First-principles data

| Crystal | Case | Functional | Remark | Energy relative to the monoclinic phase [meV per formula unit] |
|---|---|---|---|---|
| tetragonal (P42/nmc) HfO2 co-doped with 6.25 at.% Al and 6.25 at.% P (cation basis) | stress-free, one quasi-random Hf28Al2P2O64 cell | DFT (PBEsol) | the same calculation in r2SCAN+rVV10 missed its lab check; the tetragonal cell is distorted, and is tetragonal only on average | -20.2 |
| Al,Mo co-doped antipolar orthorhombic Pbca ZrO2 with 12.5% Al and 6.25% Mo on the cation sites | stress-free, one quasi-random Zr26Al4Mo2O64 cell | r2SCAN+rVV10 | not checked against measurements; the monoclinic phase is strongly distorted | 81.0 |
| Y,P co-doped antipolar orthorhombic Pbca HfO2 with 9.38% Y and 9.38% P on the cation sites | stress-free, one quasi-random Hf26Y3P3O64 cell | r2SCAN+rVV10 | not checked against measurements | 44.3 |